HSE06 on r²SCAN geometries run on low-density amorphous InGaZnO4 (4.75 g/cm³), O atom (bonded to 2 In, 1 Ga and 1 Zn; 3.48 Å from the defect) at an O vacancy (charge 0; the missing O was bonded to 3 In; nearest metals In at 1.9 Å, In at 2.0 Å, In at 3.0 Å, Zn at 3.3 Å and In at 3.6 Å) (remark: such values missed their lab check; a learned potential made the glass) finished: ¹⁷O C_Q = -3.81 MHz
DD-PBE0 on HSE06 geometries run on Ge, v_Ge-v_Ge pair, at the measured lattice, charge -1, spin 1/2, about Cs symmetry, nucleus: Ge with 3 Ge at 2.47 to 2.54 Å, 4.49 Å from the atom with the most spin, mean of 2 alike (remark: this charge is never the stable one; may be spin-contaminated; the isotropic part lacks core polarization) finished: isotropic hyperfine coupling A_iso of the ⁷³Ge nucleus = -61.8 MHz, ⁷³Ge dipolar hyperfine constant T (A∥ = a_iso + 2T) = -2.76 MHz
r²SCAN + harmonic transition-state theory run on normal O site near the interface of an amorphous HfO2 film on amorphous InGaZnO4, 2.7 Å into the amorphous InGaZnO4 from interface 1, total charge +1, reaction: O-H → H on another O, sought towards the channel's middle (remark: one path at one site in one model; may include a change elsewhere in the stack; only H's modes are counted, with one too many at the saddle; no tunnelling; not checked against measurements) finished: forward H/D kinetic isotope effect at 125 °C = 2.4, forward H/D kinetic isotope effect at 400 °C = 1.6, kH/kD for the reverse reaction at 125 °C = 2.6, kH/kD for the reverse reaction at 400 °C = 1.6
PBEsol run on beta-Si3N4, interstitial H (H_i) diffusion, path: the lowest for long-range travel along one line, charge -1 (remark: not checked against measurements) finished: E_mig = 0.70 eV, migration volume ΔVm = ∂Em/∂P = -4.8 Å3, slope of migration energy vs. tensile biaxial strain in the (001) plane = 197 meV/%, lowest (signed) strain coefficient of the migration energy among orientations, under uniaxial tension along [100] = 14 meV/%, highest change in migration barrier per unit tensile strain over all orientations, uniaxial stress along [100] = 96 meV/%
r²SCAN on HSE06 geometries run on BN (F-43m), C_N center, charge 0, spin 1/2, about C3v symmetry, nucleus: B with 4 N at 1.56 Å, 3.88 Å from the atom with the most spin, mean of 3 alike (remark: in a test radical the isotropic part was over 25% off the all-electron value) finished: isotropic component of the boron-11 hyperfine interaction = 0.17 MHz, axial part b of the boron-11 hyperfine tensor (where A∥ = a + 2b) = 0.89 MHz
r²SCAN+rVV10 on rescaled rev-vdW-DF2 geometries run on Si-terminated TaSi2(10-12) with one Si atom in the surface plane replaced by In (remark: the same calculation in rev-vdW-DF2 missed its lab check on pure metals) finished: substitution energy of In for Si (In referenced to gas-phase InH3 minus 3/2 H2, Si to solid Si) = -1.51 eV, segregation energy E_seg with respect to the same type of site at a depth of 4.2 Å (negative if this site is favoured) = -1.44 eV
r2SCAN run on V_O in a-In-Zn-O (In:Zn = 2:1), 168-atom supercell, sample 7 (remark: a learned potential made the glass; not checked against measurements; the RPA puts such levels lower in energy) finished: defect level +2/0 below EC (positive = below the CBM), with each charge state at its minimum-energy site = -0.59 eV
harmonic transition-state theory on r²SCAN+rVV10//rev-vdW-DF2 run on NH3* + F* -> NH2* + HF* on Co (0001) (remark: the same calculation in rev-vdW-DF2 missed its lab check on barriers) finished: log10 k_fwd (s⁻¹ per site, unit coverages) at 200 °C = 2.5, log10 k_fwd (s⁻¹ per site, unit coverages) at 300 °C = 4.3, log10 k_fwd (s⁻¹ per site, unit coverages) at 400 °C = 5.5, base-10 logarithm of the per-site reverse rate constant in s⁻¹ at 300 °C and unit coverages = 12.2
LDA run on O-deficient perovskite SrTiO3 with 1 O-site vacancy and 2 O-site N per 8 f.u., minimum-energy configuration among those sampled, fully optimized, P1 symmetry, a ≤ b ≤ c in pseudocubic notation (remark: the same calculation in r2SCAN+rVV10 missed its lab check; functionals disagree on whether it's polar; the cell is polar, so this may be a frozen ferroelectric's response; omits the quantum motion that keeps real SrTiO3 non-polar) finished: polar soft-mode frequency ωSM along a = 130 1/cm, frequency of the soft mode polarized along b = 84 1/cm, frequency of the c-polarised soft phonon = 109 1/cm, soft-mode share of the a-axis lattice permittivity = 0.11, Δε_soft/ε_ion along b = 0.48, ratio of the soft-mode dielectric strength to the ionic permittivity along c = 0.18
scalar-relativistic MP2 run on Ne + Br system (two neutral atoms in free space), lowest potential curve found, separated-atom asymptote set to zero (remark: not checked against measurements) finished: V(r = 0.15 Å) = 11564.1 eV, V(r = 0.2 Å) = 6734.2 eV, V(r = 0.25 Å) = 4286.4 eV, V(r = 0.3 Å) = 2816.1 eV, V(r = 0.35 Å) = 1914.1 eV, V(r = 0.4 Å) = 1343.5 eV
harmonic transition-state theory on r²SCAN+rVV10//rev-vdW-DF2 run on CHCHC(O)CHC* + O* -> CCHC(O)CHC* + OH* on Ru (0001) (remark: the same calculation in rev-vdW-DF2 missed its lab check on barriers) finished: log10 k_fwd (s⁻¹ per site, unit coverages) at 200 °C = -2.7, log10 k_fwd (s⁻¹ per site, unit coverages) at 300 °C = 0.1, log10 k_fwd (s⁻¹ per site, unit coverages) at 400 °C = 2.1, base-10 logarithm of the per-site reverse rate constant in s⁻¹ at 300 °C and unit coverages = 4.0
ωB97M-V/C-PCM//B3LYP-D4 run on aqueous cleavage of the Si-O bond of Si(OH)3-OPO(OH)2 (a cluster model of phosphosilicate glass) by F⁻, 1 M etchant, 3 more waters treated explicitly, associative channel (remark: this method missed its lab check) finished: free energy of the pre-reaction complex with respect to the isolated reactants at 25 °C = -41.3 kJ/mol, first transition-state free energy with respect to infinitely separated reactants (silicon–fluorine bond formation and hydrogen transfer, 25 °C) = -12.2 kJ/mol, free energy of the adduct intermediate relative to the isolated reactants at 25 °C = -45.7 kJ/mol, Gibbs free energy of TS2 (Si–O bond cleavage) relative to the separated reactants at 25 °C = -34.5 kJ/mol, free energy of the product complex with respect to the isolated reactants at 25 °C = -54.0 kJ/mol